[transition-state theory on rev-vdW-DF2//r2SCAN+rVV10] a-SiO2 slab with 4.1 surface OH per nm², reaction C3H9Si* + H2 → C3H10Si + H* at a full inhibitor layer of hexamethyldisilazane (bound by SiMe3(NHSiMe3) + H* → SiC3H9* + SiC3H11N; 2.8 per nm²), A = 1.45 nm², P = 10 Pa (remark: r2SCAN+rVV10 missed its lab check on layers' densities and losses; one patch of a glass that a learned potential made; the loss may only thin the layer; the slab has a lower form): log10 of the site-normalized net reaction rate in s⁻¹ at 150 °C, with competing channels neglected = -25.9, log10 of the site-normalized net reaction rate in s⁻¹ at 250 °C, with competing channels neglected = -20.4, log10 of the site-normalized net reaction rate in s⁻¹ at 350 °C, with competing channels neglected = -16.6, log10 of the site-normalized net reaction rate in s⁻¹ at 450 °C, with competing channels neglected = -13.9
[transition-state theory on rev-vdW-DF2//r2SCAN+rVV10] amorphous Al2O3 with 7.2 OH per nm², carrying the product of MoF6 → MoF5* + F* (with one of the surface's O pulled off it and onto the Mo in the product's settled form, so that the unit has no bond to the surface), reaction MoOF5* + H2 → MoHOF4* + HF, 1.11 nm² cell, gas at 10 Pa (remark: not checked against measurements; one patch of a glass that a learned potential made; the precursor's own reaction is doubtful; the slab has a lower form): log10 of the site-normalized net reaction rate in s⁻¹ at 150 °C, with competing channels neglected = -16.8, log10 of the site-normalized net reaction rate in s⁻¹ at 250 °C, with competing channels neglected = -13.1, log10 of the site-normalized net reaction rate in s⁻¹ at 350 °C, with competing channels neglected = -10.6, log10 of the site-normalized net reaction rate in s⁻¹ at 450 °C, with competing channels neglected = -8.8
[transition-state theory on rev-vdW-DF2//r2SCAN+rVV10] a-Ta2O5 slab with 4.7 surface OH per nm², reaction O-H* + Ru(tmm)(CO)3 → O-Ru(CO)3(tmm·H)* (Ru(tmm)(CO)3 = tricarbonyl(trimethylenemethane)ruthenium) at a full inhibitor layer of trimethoxy(propyl)silane (bound by Si(nPr)(OMe)3 + H* → SiC5H13O2* + CH4O; 1.6 per nm²), less one molecule per cell,, A = 1.27 nm², P = 10 Pa (remark: not checked against measurements; one patch of a glass that a learned potential made; the product can fall back, so it assumes a further step that takes 1 s; the slab has a lower form; with estimated vibrations): log10 of the site-normalized net reaction rate in s⁻¹ at 150 °C, with competing channels neglected = -7.2, log10 of the site-normalized net reaction rate in s⁻¹ at 250 °C, with competing channels neglected = -7.5, log10 of the site-normalized net reaction rate in s⁻¹ at 350 °C, with competing channels neglected = -8.5
[transition-state theory on optB88-vdW//r2SCAN+rVV10] clean (110) surface of tungsten, reaction WCl5 → WCl4* + Cl* at a full inhibitor layer of acetic acid (bound by AcOH → C2H3O2* + ½ H2; 7.4 per nm²), A = 1.48 nm², P = 10 Pa (remark: not checked against measurements; from a constrained structure, not a true saddle; the adsorbed precursor is ionized, so this holds only at about one per cell; the final products' energy is unknown; with estimated vibrations): log10 of the site-normalized net reaction rate in s⁻¹ at 250 °C, with competing channels neglected = -40.6, log10 of the site-normalized net reaction rate in s⁻¹ at 400 °C, with competing channels neglected = -31.7, log10 of the site-normalized net reaction rate in s⁻¹ at 550 °C, with competing channels neglected = -26.0
[transition-state theory on optB88-vdW//r2SCAN+rVV10] clean (111) surface of copper, reaction [C2F3O2]* + HfCp(NMe2)3 → NMe2* + [C2F3O2]Hf(C5H5)(NMe2)2* (HfCp(NMe2)3 = (cyclopentadienyl)tris(dimethylamido)hafnium) at a full inhibitor layer of CF3COOH (bound by CF3COOH → C2O2F3* + ½ H2; 6.1 per nm²), A = 1.48 nm², P = 10 Pa (remark: not checked against measurements; a surface atom is drawn up, over an unknown barrier; an unconfirmed saddle; its electronic state is in doubt; the adsorbed precursor is ionized, so this holds only at about one per cell; the product can fall back, so it assumes a further step that takes 1 s; with estimated vibrations): log10 of the site-normalized net reaction rate in s⁻¹ at 150 °C, with competing channels neglected = -14.4, log10 of the site-normalized net reaction rate in s⁻¹ at 250 °C, with competing channels neglected = -14.4, log10 of the site-normalized net reaction rate in s⁻¹ at 350 °C, with competing channels neglected = -14.6
[transition-state theory on r2SCAN+rVV10] amorphous Si3N4 with surface densities of 4.3 NH2 and 4.3 NH per nm², reaction [CHO2]* + MoCl5 → Cl* + [CHO2]MoCl4 at a full inhibitor layer of HCOOH (bound by HCOOH + NH2* → CHO2* + NH3; 4.3 per nm²), A = 1.16 nm², P = 10 Pa (remark: not checked against measurements; its edge-sharing tetrahedra may be unusually reactive; one patch of a glass that a learned potential made; the slab has a lower form; with estimated vibrations): log10 of the site-normalized net reaction rate in s⁻¹ at 250 °C, with competing channels neglected = -11.9, log10 of the site-normalized net reaction rate in s⁻¹ at 400 °C, with competing channels neglected = -9.4, log10 of the site-normalized net reaction rate in s⁻¹ at 550 °C, with competing channels neglected = -7.8
[transition-state theory on r2SCAN+rVV10] Cu2O(100) with 5.6 bridging OH/nm² (model of native copper oxide), reaction O-[C3H9Si]* + Ru(EtCp)2 → O-Ru(EtCp)* + [C3H9Si]EtCp (Ru(EtCp)2 = bis(ethylcyclopentadienyl)ruthenium) at a full inhibitor layer of (dimethylamino)trimethylsilane (bound by SiMe3(NMe2) + H* → SiC3H9* + C2H7N; 2.8 per nm²), A = 1.43 nm², P = 10 Pa (remark: not checked against measurements; from a constrained structure, not a true saddle; the final products' energy is unknown; with estimated vibrations): log10 of the site-normalized net reaction rate in s⁻¹ at 150 °C, with competing channels neglected = -59.1, log10 of the site-normalized net reaction rate in s⁻¹ at 250 °C, with competing channels neglected = -47.9, log10 of the site-normalized net reaction rate in s⁻¹ at 350 °C, with competing channels neglected = -40.2
[transition-state theory on optB88-vdW//r2SCAN+rVV10] hydroxylated monoclinic ZrO2(-111), with 4.5 bridging OH per nm², carrying the product of O-H* + MoO2Cl2 → O-MoO2Cl* + HCl, reaction MoO2Cl* + H2 → (MoO2Cl·H2)* (with its H-H bond parted), A = 1.33 nm², P = 10 Pa (remark: not checked against measurements; a structure isn't fully relaxed; the precursor's own reaction is doubtful; the product can fall back, so it assumes a further step that takes 1 s; with estimated vibrations): log10 of the site-normalized net reaction rate in s⁻¹ at 150 °C, with competing channels neglected = -19.5, log10 of the site-normalized net reaction rate in s⁻¹ at 250 °C, with competing channels neglected = -16.2, log10 of the site-normalized net reaction rate in s⁻¹ at 350 °C, with competing channels neglected = -15.4, log10 of the site-normalized net reaction rate in s⁻¹ at 450 °C, with competing channels neglected = -14.9
[transition-state theory on r2SCAN+rVV10] a-HfO2 slab with 6.7 surface OH per nm², reaction O-[C3H9Si]* + HfCpCl3 → O-Hf(C5H5)Cl2* + [C3H9Si]Cl (HfCpCl3 = trichloro(cyclopentadienyl)hafnium) at a full inhibitor layer of (dimethylamino)trimethylsilane (bound by SiMe3(NMe2) + H* → SiC3H9* + C2H7N; 2.5 per nm²), less one molecule per cell,, A = 1.19 nm², P = 10 Pa (remark: not checked against measurements; one patch of a glass that a learned potential made; with estimated vibrations): log10 of the site-normalized net reaction rate in s⁻¹ at 150 °C, with competing channels neglected = -14.7, log10 of the site-normalized net reaction rate in s⁻¹ at 250 °C, with competing channels neglected = -12.3, log10 of the site-normalized net reaction rate in s⁻¹ at 350 °C, with competing channels neglected = -10.8
[transition-state theory on optB88-vdW//r2SCAN+rVV10] clean (0001) surface of ruthenium, reaction [C11H19O2]* + HfCp(NMe2)3 → NMe2* + [C11H19O2]Hf(C5H5)(NMe2)2* (HfCp(NMe2)3 = (cyclopentadienyl)tris(dimethylamido)hafnium) at a full inhibitor layer of 2,2,6,6-tetramethyl-3,5-heptanedione (enol) (bound by Hthd → C11H19O2* + ½ H2; 1.9 per nm²), A = 1.57 nm², P = 10 Pa (remark: not checked against measurements; from a constrained structure, not a true saddle; the final products' energy is unknown; with estimated vibrations): log10 of the site-normalized net reaction rate in s⁻¹ at 150 °C, with competing channels neglected = -30.9, log10 of the site-normalized net reaction rate in s⁻¹ at 250 °C, with competing channels neglected = -26.3, log10 of the site-normalized net reaction rate in s⁻¹ at 350 °C, with competing channels neglected = -23.2
[transition-state theory on rev-vdW-DF2//r2SCAN+rVV10] clean TiN(100), reaction Ru(chd)(CO)3 → C9H7O3Ru* + H* (by C-H scission, on the surface's metal atoms; Ru(chd)(CO)3 = tricarbonyl(1,3-cyclohexadiene)ruthenium) at a full inhibitor layer of butylphosphonic acid (bound by BuPO3H2 → PC4H10O3* + ½ H2; 5.6 per nm²), less one molecule per cell,, A = 1.78 nm², P = 10 Pa (remark: not checked against measurements; from a constrained structure, not a true saddle; the final products' energy is unknown; with estimated vibrations): log10 of the site-normalized net reaction rate in s⁻¹ at 150 °C, with competing channels neglected = -41.1, log10 of the site-normalized net reaction rate in s⁻¹ at 250 °C, with competing channels neglected = -33.6, log10 of the site-normalized net reaction rate in s⁻¹ at 350 °C, with competing channels neglected = -28.5
[transition-state theory on optB88-vdW//r2SCAN+rVV10] a-TiO2 slab with 4.1 surface OH per nm², reaction RuCp2 → Ru(C5H5)* + C5H5* (RuCp2 = bis(cyclopentadienyl)ruthenium), A = 1.46 nm², P = 10 Pa (remark: r2SCAN+rVV10 missed its lab check on sticking probabilities; a higher saddle may lie on the way; one patch of a glass that a learned potential made; the product can fall back, so it assumes a further step that takes 1 s; the product is barely a minimum; the saddle covers only part of the step; with estimated vibrations): log10 of the site-normalized net reaction rate in s⁻¹ at 150 °C, with competing channels neglected = -28.2, log10 of the site-normalized net reaction rate in s⁻¹ at 250 °C, with competing channels neglected = -24.9, log10 of the site-normalized net reaction rate in s⁻¹ at 350 °C, with competing channels neglected = -23.1, log10 of the site-normalized net reaction rate in s⁻¹ at 450 °C, with competing channels neglected = -21.8
[transition-state theory on optB88-vdW//r2SCAN+rVV10] silicon (100)-(2×1) surface in which every dimer carries one OH group and one hydrogen atom (OH always on the same side of the row), reaction Si-H* + Ru(EtCp)2 → Si-Ru(EtCp)* + EtCpH (Ru(EtCp)2 = bis(ethylcyclopentadienyl)ruthenium) at a full inhibitor layer of (dimethylamino)trimethylsilane (bound by SiMe3(NMe2) + H* → SiC3H9* + C2H7N; 3.4 per nm²), A = 1.18 nm², P = 10 Pa (remark: not checked against measurements; crowded by its periodic images; from a constrained structure, not a true saddle; the final products' energy is unknown; with estimated vibrations): log10 of the site-normalized net reaction rate in s⁻¹ at 150 °C, with competing channels neglected = -86.5, log10 of the site-normalized net reaction rate in s⁻¹ at 250 °C, with competing channels neglected = -70.6, log10 of the site-normalized net reaction rate in s⁻¹ at 350 °C, with competing channels neglected = -59.8
[transition-state theory on rev-vdW-DF2//r2SCAN+rVV10] clean (110) surface of molybdenum, reaction Ta(NMe2)5 → Ta(NMe2)4* + NMe2* (Ta(NMe2)5 = pentakis(dimethylamido)tantalum), A = 1.12 nm², P = 10 Pa (remark: this method missed its lab check on sticking probabilities; the adsorbed molecule has a nearly broken bond; the saddle covers only part of the step; with estimated vibrations): log10 of the site-normalized net reaction rate in s⁻¹ at 150 °C, with competing channels neglected = 0.0, log10 of the site-normalized net reaction rate in s⁻¹ at 250 °C, with competing channels neglected = 2.5, log10 of the site-normalized net reaction rate in s⁻¹ at 350 °C, with competing channels neglected = 3.5, log10 of the site-normalized net reaction rate in s⁻¹ at 450 °C, with competing channels neglected = 2.4